Simulation summary

Zr₅Sn₄(112̄2) slab (space group P6₃/mcm); r2SCAN; surface energy γ: 1.37 J m⁻²
La3ZnN (space group Pm-3m), (310) surface; r2SCAN; surface energy γ: 0.84 J m⁻²
Zr₂Be₁₇(011̄2) slab (space group R3̄m); r²SCAN+rVV10; surface energy γ: 2.99 J m⁻²
Cu₆ZrO₈(110) slab (space group Fm3̄m); r2SCAN; surface energy γ: 0.95 J m⁻²
Ag₂ZnIn₂S₅(510) slab (space group C222₁); r²SCAN+rVV10; surface energy γ: 0.62 J m⁻²
Pd₃Pt₂(107) slab (space group I4/mmm); r2SCAN; surface energy γ: 1.71 J m⁻²
Y2HgTl (space group Fm-3m), (111) surface; r2SCAN; surface energy γ: 0.98 J m⁻²
Ca₃MgO₄(210) slab (space group Pm3̄m); r2SCAN; surface energy γ: 1.16 J m⁻²
NiAs-type vanadium phosphide(202̄1) slab; r²SCAN+rVV10; surface energy γ: 2.05 J m⁻²
KZn₄Sb₃O₁₂(41̄3̄2) slab (space group R3); r2SCAN (remark: may be polar); surface energy γ: 1.24 J m⁻²
Zr₇Pd₃(101̄0) slab (space group P6₃mc); r2SCAN; surface energy γ: 1.57 J m⁻²
eta-Mo₃Mn₃C(111) slab; r2SCAN; surface energy γ: 2.37 J m⁻²
TiGe2 (space group Cmcm), (010) surface; r2SCAN; surface energy γ: 1.32 J m⁻²
HfNiPb(110) slab (space group F4̄3m), no spin; r2SCAN; surface energy γ: 1.82 J m⁻²
BaLaGaO₄(100) slab (space group P2₁2₁2₁); r2SCAN; surface energy γ: 1.09 J m⁻²
Cu₂HgGeTe₂S₂(001) slab (space group Fmm2); r2SCAN; surface energy γ: 0.33 J m⁻²
ThAg₂Cd(111) slab (space group Fm3̄m); r2SCAN; surface energy γ: 1.21 J m⁻²
CaAg₂In(331) slab (space group Fm3̄m); r2SCAN; surface energy γ: 0.80 J m⁻²
Au₈Sn₃(011̄2) slab (space group R3̄c); r2SCAN; surface energy γ: 0.37 J m⁻²
Ni₂O(PO₄) (space group I4₁/amd), (103)-oriented surface; r2SCAN; surface energy γ: 1.29 J m⁻²
Ti₂InC MAX phase(202̄1) slab; r2SCAN; surface energy γ: 1.97 J m⁻²
Nb₂Ru₃Ge₂(011̄8) slab (space group R3m); r2SCAN (remark: may be polar); surface energy γ: 2.24 J m⁻²
AlSiCN(101̄0) slab (space group P3m1); PBEsol (remark: may be polar); surface energy γ: 2.68 J m⁻²
CsSH (cesium hydrosulfide) (space group I4/m), (111)-oriented surface; r²SCAN+rVV10; surface energy γ: 0.30 J m⁻²